Computed values

In experiments on O2Zr (P42/nmc), the static permittivity is 26 (tetragonal, ceramic, 298 K, at 100 kHz). According to DFT-PBEsol, O<sub>2</sub>Zr in P4<sub>2</sub>/nmc (remark: doubtful) has a static dielectric constant of 50. As measured, unstrained CSi (cubic, F-43m) has a smallest direct gap of 6.0 eV (300 K). According to PBE+D3(BJ), 2H-CSi (biaxial ε<sub>∥</sub> = +2%, (0001) plane) has a computed E<sub>g</sub>^dir of 3.682 eV. According to DFT-PBEsol, simple cubic Bi in Pm-3m has an electronic density of states near the Fermi level (within about 0.2 eV) of 0.550 states/eV per atom. According to PBE+U, BiCoMn<sub>6</sub>O<sub>12</sub> in P1 has a largest atomic spin magnetic moment of 4.020 Bohr magnetons. At the r2SCAN+rVV10 level, O<sub>4</sub>Sn<sub>3</sub>Zn in P4mm shows an atomic volume of 17 A^3/atom. At the PBE+D3(BJ) level, Al<sub>2</sub>AsP in P3m1 (biaxial ε<sub>∥</sub> = +3%, (0001) plane) shows an atomic volume of 23 A^3/atom. At the DFT-r2SCAN level, Heusler GeMnNi<sub>2</sub> shows an atomic volume of 12 A^3/atom. According to DFT-r2SCAN, Ge<sub>2</sub>O<sub>6</sub>Zr in C222 (remark: doubtful) has a m<sub>h</sub>* (harmonic average over directions) of 3.450 mₑ. According to DFT (LDA), P-AuBr has a computed band gap of 1.4 eV. At the DFT-PBE level, Ba2FeTaO6 in Fm-3m shows a ΔE<sub>f</sub> of -2.6 eV/atom. At the DFT-PBE level, C<sub>6</sub>Cd in P6/mmm (at a pressure of 1.5 GPa) shows an atomic volume of 15 A^3/atom. According to SevenNet-0 (machine-learned potential), AlBNSb in Cm has an atomic volume of 16 A^3/atom.